Calculated properties

According to r²SCAN, the La-Rh-Ga compound La$_{5}$Rh$_{3}$Ga$_{2}$ in I2$_{1}$3, cubic has a volume of 25 Å³ per atom.
At the r²SCAN+rVV10 level, the rubidium silver telluride RbAgTe in P6$_{3}$/mmc, hexagonal shows a nearest neighbours (Ag–Te) of 2.77 Å and a nearest neighbours (Rb–Ag) of 3.74 Å.